{"compound": "β-Si3N4(0001) with a mixed termination of 6.0 NH and 6.0 F per nm²", "system": "etch step (*N)2SiF2 + COF2(g) → (*N)SiF3 + *N(COF) (COF2 breaking the Si-N back bond; once the site has reacted with 1 HF; the site also has a dative bond to *NH2), periodic slab with a lateral area of 1.50 nm²", "method": "r²SCAN+rVV10", "remark": "one edge is a state of the slab's back", "slab valence band maximum (VBM) including surface states, relative to vacuum, before reaction [eV]": -6.47, "energy of the lowest unoccupied state of the initial slab, referenced to vacuum [eV]": -1.86}
{"compound": "oxidation of edge-site SiH-H at its Si-H bond on a Si₁₀ cage cluster capped with H (a model of the silicon (100) surface) by H2O2 in the presence of HF in water", "system": "extra explicit H2O: 3, etchant: 1 M and preassociated, oxidation: single-step", "method": "ωB97M-V/SMD//B3LYP-D4", "remark": "this method missed its lab check", "free energy of activation ΔG_act (25 °C, max. rise from reactants or any prior minimum) [kJ/mol]": 138.1, "base-10 logarithm of the per-bond Eyring rate in s⁻¹ at 25 °C and a pre-associated etchant concentration of 1 mol L⁻¹": -11.4}
{"compound": "3C-SiC", "space_group": "F-43m", "system": "interstitial Mn (Mn_i), charge state +1", "method": "HSE06", "separation between the manganese atom and each of its 4 nearest silicon atoms [Å]": 2.06, "harmonic manganese–silicon stretch constant for the 4 closest silicon atoms [eV/Å²]": 15.8, "separation between the manganese atom and each of its 6 nearest carbon atoms [Å]": 2.17, "harmonic manganese–carbon stretch constant for the 6 closest carbon atoms [eV/Å²]": 6.3}
{"compound": "the reaction Ru(Me-amd)* → Ru* + Me-amd* on Ru(10-15) precovered with 13.3 O per nm²", "system": "1.35 nm² cell, Me-amd: N,N'-dimethylacetamidinate", "method": "harmonic transition-state theory on optB88-vdW//rev-vdW-DF2", "remark": "the same calculation in rev-vdW-DF2 missed its lab check on clean surfaces' barriers; the layer rearranges into a higher form than its reference, and a lower one may exist; the search may have missed a lower arrangement of the layer; no saddle, and the path may rise further; may be too fast, as any rise to the separated fragments isn't counted", "log10 k_b (s⁻¹ per site, unit coverages) at 300 °C": 12.3}
{"compound": "ordered inverse spinel SnZn2O4", "space_group": "P4122", "system": "interstitial P (P_i)", "method": "r²SCAN with HSE06 band edges + a hydrogenic model with r²SCAN's band mass", "remark": "a lower state may be missing; a charge may not be stable; the host's gap may be too narrow", "(0/+) thermodynamic transition level above the valence band edge [eV]": 3.24, "(0/+) thermodynamic transition level below the conduction band edge [eV]": 0.03}
{"compound": "VSi2", "space_group": "P6222", "system": "cleavage fracture on (10-11) planes, C40-type structure", "method": "r2SCAN", "remark": "this method missed its lab check; r2SCAN probably overstates the clean faces' magnetism; leaves out plastic flow and lattice trapping", "lowest mode-I Griffith critical stress intensity K_G among all crack-front directions [MPa m^0.5]": 1.28, "maximum Griffith mode-I fracture toughness over crack-front directions [MPa m^0.5]": 1.29}
{"compound": "the reaction (CH3)3CNH* → CH3C(CH3)NH* + CH3* on Hf/N-terminated HfN(100)", "method": "r²SCAN+rVV10//rev-vdW-DF2", "remark": "not checked against measurements", "energy of reaction with all species adsorbed separately [eV]": -0.26}
{"compound": "monoclinic HfO2", "space_group": "P21/c", "system": "Sn-Li pair (Sn_Hf–Li_i), charge 0, spin 1/2, about C1 symmetry, nucleus: Li with 5 O at 1.84 to 2.22 Å, 1 Sn at 2.40 Å and 2 Hf at 2.66 to 2.82 Å, part of the defect, 2.4 Å from the atom with the most spin", "method": "HSE06", "remark": "this charge is never the stable one", "⁷Li isotropic hyperfine coupling constant [MHz]": 6.99, "axial component b of the ⁷Li hyperfine tensor (A∥ = A_iso + 2b) [MHz]": 1.86, "quadrupole coupling constant χ(⁷Li) [MHz]": 0.18, "local spin population from Voronoi analysis [electrons]": 0.024, "PAW-sphere s spin population of the atom [electrons]": 0.001, "spin-up minus spin-down p occupation in the atom's PAW sphere [electrons]": 0.002}